Simulation summary

PBEsol (partly with r2SCAN force constants) + T-matrix and Boltzmann transport predicts that N on O's site in wurtzite ZnO (space group P63mc) (charge +1, 2 unpaired electrons, no free-carrier scattering, 1e20 defects/cm³, averaged over directions) (remark: the same calculation in r2SCAN missed its lab check on dopants that give free carriers; the defect's scattering is probably a little low; leaves out scattering by the defect's spin or reorientation; from a small supercell, whose images affect the defect strongly; sensitive to a small gap between the defect's levels) has a LTC at 300 K with the defect modelled solely by changes in interatomic force constants of 34.6 W/(m K).

HSE06 (partly with r2SCAN force constants) + T-matrix and Boltzmann transport predicts that Ca on C's site in 4H-SiC (space group P63mc) (4H polytype, hexagonal (h) C site, charge +3, 1 unpaired electron, Ca relaxed off the site, no free-carrier scattering, 1e20 defects/cm³) (remark: the same calculation in r2SCAN missed its lab check on dopants that give free carriers; the defect's scattering is probably a little low; leaves out scattering by the defect's spin or reorientation; may not be converged in the phonon mesh; rough, as its electronic state depends on the k-points) has an in-plane (⊥ c) lattice thermal conductivity at 300 K of 125 W/(m K) and a lattice contribution to the thermal conductivity in the c direction at 300 K of 120 W/(m K).

PBEsol (partly with r2SCAN force constants) + T-matrix and Boltzmann transport gives Te-site P in sphalerite ZnTe (charge -1, defect conc. 1E20 cm-3, w/o free-carrier scattering) (remark: the same calculation in r2SCAN missed its lab check on dopants that give free carriers; the defect's scattering is probably a little low) a LTC at 300 K with the defect modelled solely by changes in interatomic force constants of 19.7 W/(m K).

r2SCAN + T-matrix and Boltzmann transport gives B at an interstitial site in wurtzite BeO (charge state +3, free-carrier scattering neglected, defect concentration 1 × 10²⁰ cm⁻³, directionally averaged) (remark: this method missed its lab check on dopants that give free carriers; the defect's scattering is probably a little low) a phonon thermal conductivity at 300 K including only the defect's force-constant perturbation and not its mass of 145 W/(m K).

HSE06 (partly with r2SCAN force constants) + T-matrix and Boltzmann transport predicts that Mn at an interstitial site in zinc blende GaAs (space group No. 216) (charge state +2, 5 unpaired electrons, free-carrier scattering neglected) (remark: the same calculation in r2SCAN missed its lab check on dopants that give free carriers; the defect's scattering is probably a little low; leaves out scattering by the defect's spin or reorientation) has a lattice thermal conductivity at 300 K for a defect concentration of 1 × 10¹⁷ cm⁻³ of 46.2 W/(m K), a 300 K lattice thermal conductivity at a defect density of 1E18 cm-3 of 45.9 W/(m K), a κ_L at 300 K with 1 × 10¹⁹ defects/cm³ of 43.5 W/(m K), a lattice heat conductivity for 1 × 10²⁰ defects per cubic centimetre at 300 K of 31.7 W/(m K) and a 300 K lattice thermal conductivity at a defect density of 1E21 cm-3 of 14.8 W/(m K).

r2SCAN + T-matrix and Boltzmann transport gives O-site Se in beta-Ga2O3 (space group No. 12) (threefold O site, two Ga_oct neighbors, charge +2, off-center Se, free-carrier scattering neglected, 1e20 cm⁻³ defects, directional average) (remark: this method missed its lab check on dopants that give free carriers; the defect's scattering is probably a little low) a lattice thermal conductivity at 300 K with a boundary scattering length of 20 nm of 4.84 W/(m K), a lattice thermal conductivity at 300 K with a boundary scattering length of 100 nm of 7.21 W/(m K) and a lattice thermal conductivity at 300 K with a boundary scattering length of 1000 nm of 10.6 W/(m K).

HSE06 (partly with r2SCAN force constants) + T-matrix and Boltzmann transport predicts that a vacant O lattice site in monoclinic ZrO2 (3-coordinated O site, charge state 0, 1×10^20 defects per cm³, lattice parameters ordered a < b < c) (remark: the same calculation in r2SCAN missed its lab check; the change in the bonds probably reaches beyond the atoms calculated; the host's anharmonic force constants fit less well than usual; a lower structure may have been missed; this charge state may not be the stable one) has a lattice thermal conductivity along the a axis at 300 K of 9.81 W/(m K), a κ_L along b at 300 K of 10.4 W/(m K) and a κ_ph (⊥ ab, T = 300 K) of 8.54 W/(m K).

r2SCAN + T-matrix and Boltzmann transport gives Al-site Hf in alpha-Al2O3 (charge state -1, free-carrier scattering neglected, defect concentration 1 × 10²⁰ cm⁻³, directionally averaged) (remark: this method missed its lab check on dopants that give free carriers; may not be converged in the phonon mesh) a κ_L (300 K, defect mass perturbation only) of 28.0 W/(m K).

PBEsol (partly with r2SCAN force constants) + T-matrix and Boltzmann transport predicts that Zn-site Ga in zinc blende ZnSe (charge +1, defect conc. 1E20 cm-3, w/o free-carrier scattering) (remark: the same calculation in r2SCAN missed its lab check on dopants that give free carriers) has a κ_L (300 K, defect mass perturbation only) of 18.1 W/(m K).

HSE06 (partly with r2SCAN force constants) + T-matrix and Boltzmann transport predicts that Mn on Si's site in diamond cubic Si (space group Fd-3m) (charge +1, 2 unpaired electrons, no free-carrier scattering, 1e20 defects/cm³) (remark: the same calculation in r2SCAN missed its lab check on dopants that give free carriers; leaves out scattering by the defect's spin or reorientation; from a small supercell, whose images affect the defect strongly) has a lattice thermal conductivity at 300 K with a boundary scattering length of 20 nm of 12.8 W/(m K), a lattice thermal conductivity at 300 K with a boundary scattering length of 100 nm of 23.4 W/(m K) and a lattice thermal conductivity at 300 K with a boundary scattering length of 1000 nm of 36.0 W/(m K).

r2SCAN + T-matrix and Boltzmann transport predicts that Zn-site Ce in ZnInGaO4 (space group No. 160) (ordered cell, q = +2, no phonon-electron scattering, isotropic average) (remark: this method missed its lab check on dopants that give free carriers; the defect's scattering is probably a little low; the real, disordered material conducts heat much less well) has a lattice thermal conductivity at 300 K for a defect concentration of 1 × 10¹⁷ cm⁻³ of 23.9 W/(m K), a 300 K lattice thermal conductivity at a defect density of 1E18 cm-3 of 23.5 W/(m K), a κ_L at 300 K with 1 × 10¹⁹ defects/cm³ of 21.0 W/(m K), a lattice heat conductivity for 1 × 10²⁰ defects per cubic centimetre at 300 K of 14.0 W/(m K) and a 300 K lattice thermal conductivity at a defect density of 1E21 cm-3 of 6.11 W/(m K).

PBEsol (partly with r2SCAN force constants) + T-matrix and Boltzmann transport gives O-site As in monoclinic HfO2 (space group No. 14) (O site with CN = 3, charge q = +1, As off-site after optimization, akin to a close interstitial–vacancy pair, carrier scattering excluded, defect conc. 1E20/cm³, directional avg.) (remark: the same calculation in r2SCAN missed its lab check on dopants that give free carriers; the host's anharmonic force constants fit less well than usual) a κ_L (300 K, defect mass perturbation only) of 12.6 W/(m K).

PBEsol (partly with r2SCAN force constants) + T-matrix and Boltzmann transport gives substitutional W in cubic diamond (C) (charge state -1, 1 unpaired electron, free-carrier scattering neglected, defect concentration 1 × 10²⁰ cm⁻³) (remark: the same calculation in r2SCAN missed its lab check on dopants that give free carriers; leaves out scattering by the defect's spin or reorientation; rough, as its electronic state depends on the k-points; rough, as its distortion may be an artifact of one k-point; the force constants are rough; sensitive to a small gap between the defect's levels) a lattice thermal conductivity at 300 K with a boundary scattering length of 20 nm of 60.2 W/(m K), a lattice thermal conductivity at 300 K with a boundary scattering length of 100 nm of 148 W/(m K) and a lattice thermal conductivity at 300 K with a boundary scattering length of 1000 nm of 246 W/(m K).

PBEsol (partly with r2SCAN force constants) + T-matrix and Boltzmann transport gives Si-site Rh in β-Si3N4 (charge +1, defect conc. 1E20 cm-3, w/o free-carrier scattering) (remark: the same calculation in r2SCAN missed its lab check on dopants that give free carriers; the defect's scattering is probably a little low; may not be converged in the phonon mesh; this method makes the pure crystal's conductivity far too high) an in-plane (⊥ c) lattice thermal conductivity at 300 K of 41.2 W/(m K) and a lattice contribution to the thermal conductivity in the c direction at 300 K of 74.3 W/(m K).

r2SCAN + T-matrix and Boltzmann transport gives In-site vanadium in wurtzite InN (space group No. 186) (charge state +2, free-carrier scattering neglected, defect concentration 1 × 10²⁰ cm⁻³, directionally averaged) (remark: this method missed its lab check on dopants that give free carriers; the defect's scattering is probably a little low; the change in the bonds probably reaches beyond the atoms calculated) a LTC at 300 K with the defect modelled solely by changes in interatomic force constants of 64.0 W/(m K).

HSE06 (partly with r2SCAN force constants) + T-matrix and Boltzmann transport predicts that interstitial Mg in rutile SnO2 (space group P42/mnm) (charge +2, no free-carrier scattering, 1e20 defects/cm³) (remark: the same calculation in r2SCAN missed its lab check on dopants that give free carriers; the defect's scattering is probably a little low) has an in-plane (⊥ c) lattice thermal conductivity at 300 K of 27.4 W/(m K) and a lattice contribution to the thermal conductivity in the c direction at 300 K of 43.4 W/(m K).

PBEsol (partly with r2SCAN force constants) + T-matrix and Boltzmann transport predicts that Ga-site Na in zinc blende GaSb (1E20 defects/cm3 of charge -2, Na shifted off its lattice site (interstitial-like, adjacent vacancy), phonon scattering by carriers not included) (remark: the same calculation in r2SCAN missed its lab check on dopants that give free carriers; from a small supercell, whose images affect the defect strongly; the host's gap nearly or wholly closes in this functional) has a κ_L (300 K, defect mass perturbation only) of 27.0 W/(m K).

r2SCAN + T-matrix and Boltzmann transport gives Au at an interstitial site in wurtzite AlN (space group No. 186) (charge state +1, free-carrier scattering neglected, directionally averaged) (remark: this method missed its lab check on dopants that give free carriers; the defect's scattering is probably a little low; rough, as an atom is too loosely held to be harmonic) a lattice thermal conductivity at 300 K for a defect concentration of 1 × 10¹⁷ cm⁻³ of 342 W/(m K), a 300 K lattice thermal conductivity at a defect density of 1E18 cm-3 of 321 W/(m K), a κ_L at 300 K with 1 × 10¹⁹ defects/cm³ of 235 W/(m K) and a lattice heat conductivity for 1 × 10²⁰ defects per cubic centimetre at 300 K of 85.6 W/(m K).

PBEsol (partly with r2SCAN force constants) + T-matrix and Boltzmann transport predicts that Co at an interstitial site in cubic BP (charge state +1, 2 unpaired electrons, free-carrier scattering neglected) (remark: the same calculation in r2SCAN missed its lab check on dopants that give free carriers; leaves out scattering by the defect's spin or reorientation; from a small supercell, whose images affect the defect strongly) has a lattice thermal conductivity at 300 K for a defect concentration of 1 × 10¹⁷ cm⁻³ of 492 W/(m K), a 300 K lattice thermal conductivity at a defect density of 1E18 cm-3 of 464 W/(m K), a κ_L at 300 K with 1 × 10¹⁹ defects/cm³ of 352 W/(m K), a lattice heat conductivity for 1 × 10²⁰ defects per cubic centimetre at 300 K of 180 W/(m K) and a 300 K lattice thermal conductivity at a defect density of 1E21 cm-3 of 62.5 W/(m K).

r2SCAN + T-matrix and Boltzmann transport gives As-site Br in ZB InAs (charge +2, defect conc. 1E20 cm-3, w/o free-carrier scattering) (remark: this method missed its lab check on dopants that give free carriers; the host's gap nearly or wholly closes in this functional) a κ_L (300 K, defect mass perturbation only) of 24.1 W/(m K).

PBEsol (partly with r2SCAN force constants) + T-matrix and Boltzmann transport predicts that In-site Ni in cubic InP (space group No. 216) (charge state -1, 2 unpaired electrons, free-carrier scattering neglected) (remark: the same calculation in r2SCAN missed its lab check on dopants that give free carriers; the defect's scattering is probably a little low; leaves out scattering by the defect's spin or reorientation; rough, as it's largely extrapolated to long waves; from a small supercell, whose images affect the defect strongly; sensitive to a small gap between the defect's levels) has a 300 K lattice thermal conductivity at a defect density of 1E21 cm-3 of 3.93 W/(m K).